First-principles data

* hexagonal Ni3V [P6_3/mmc]: HSE06 formation energy -0.09 eV/atom